## an isolated pair of neutral Ca and Se atoms, lowest electronic state found, classical scattering by the repulsive part of the potential, by centre-of-mass energy
scalar-relativistic CCSD(T) results
remark: not checked against measurements; less sure, as one determinant describes the pair poorly
momentum-transfer cross section (at 100 eV): 4.07 Å²
momentum-transfer cross section (at 300 eV): 2.39 Å²
momentum-transfer cross section (at 1000 eV): 1.16 Å²

## an isolated pair of neutral Mo and Te atoms, lowest electronic state found, classical scattering by the repulsive part of the potential, by centre-of-mass energy
scalar-relativistic Hartree-Fock results
remark: not checked against measurements
momentum-transfer cross section (at 100 eV): 5.71 Å²
momentum-transfer cross section (at 300 eV): 3.55 Å²
momentum-transfer cross section (at 1000 eV): 1.92 Å²
momentum-transfer cross section (at 3000 eV): 1.04 Å²

## Cu–Xe pair (neutral atoms, isolated), energies in the center-of-mass system, classical scattering by the repulsive branch of the lowest state identified
scalar-relativistic CCSD(T) results
remark: not checked against measurements
momentum-transfer cross section (at 100 eV): 4.42 Å²

## Ge–Lu pair (neutral atoms, isolated), energies in the center-of-mass system, classical scattering by the repulsive branch of the lowest state identified
scalar-relativistic PBE0 results
remark: not checked against measurements
momentum-transfer cross section (at 100 eV): 4.54 Å²
momentum-transfer cross section (at 300 eV): 2.90 Å²
momentum-transfer cross section (at 1000 eV): 1.64 Å²
momentum-transfer cross section (at 3000 eV): 0.921 Å²

## an isolated pair of neutral O and Cs atoms, lowest electronic state found, classical scattering by the repulsive part of the potential, by centre-of-mass energy
scalar-relativistic CCSD(T) results
remark: not checked against measurements
momentum-transfer cross section (at 100 eV): 3.18 Å²
momentum-transfer cross section (at 300 eV): 1.94 Å²
momentum-transfer cross section (at 1000 eV): 0.937 Å²
momentum-transfer cross section (at 3000 eV): 0.429 Å²

## He–Au pair (neutral atoms, isolated), energies in the center-of-mass system, classical scattering by the repulsive branch of the lowest state identified
scalar-relativistic CCSD(T) results
remark: not checked against measurements
momentum-transfer cross section (at 100 eV): 1.73 Å²
momentum-transfer cross section (at 300 eV): 0.926 Å²
momentum-transfer cross section (at 1000 eV): 0.407 Å²
momentum-transfer cross section (at 3000 eV): 0.163 Å²

## Mo–I pair (neutral atoms, isolated), energies in the center-of-mass system, classical scattering by the repulsive branch of the lowest state identified
scalar-relativistic CCSD(T) results
remark: not checked against measurements
momentum-transfer cross section (at 100 eV): 5.68 Å²
momentum-transfer cross section (at 300 eV): 3.57 Å²
momentum-transfer cross section (at 1000 eV): 1.94 Å²
momentum-transfer cross section (at 3000 eV): 1.05 Å²

## Cr–Y pair (neutral atoms, isolated), energies in the center-of-mass system, classical scattering by the repulsive branch of the lowest state identified
scalar-relativistic LDA results
remark: not checked against measurements
momentum-transfer cross section (at 100 eV): 3.70 Å²
momentum-transfer cross section (at 300 eV): 2.37 Å²
momentum-transfer cross section (at 1000 eV): 1.31 Å²
momentum-transfer cross section (at 3000 eV): 0.660 Å²